First-principles data

r²SCAN predicts that a (112) slab of PrPdHg5 (P4/mmm, #123) has a work function of 3.67 eV.
r²SCAN+rVV10 gives a (0001) slab of Na6LiBa2 (P-3m1, #164) a work function of 2.75 eV.
r²SCAN predicts that a (110) slab of FeRh5Al4 (P4/mmm, #123) has a work function of 4.87 eV.
r²SCAN predicts that a (211) slab of coldwellite (Pd3Ag2S) has a work function of 4.66 eV.
r²SCAN gives a (210) slab of MgCu2-type ZrFe2 a work function of 3.64 eV.
r²SCAN predicts that a (105) slab of La4Mg (I4/mmm, #139) has a work function of 3.16 eV.
r²SCAN+rVV10 gives a (010) slab of Sc3GeSe2 (Immm, #71) a work function of 3.36 eV.
r²SCAN predicts that a (101) slab of NiPdGe (Pnma, #62) (spin-unpolarized) has a work function of 4.71 eV.